First-principles data

Formula & Symmetry & Case & Method & Density of states within about 0.2 eV of the Fermi energy [states/eV per atom] \\
\hline
yttrium platinum phosphide Y2Pt6P & R-3m & (10-11) surface plane, film thickness 14.0 Å & HSE & 0.297 \\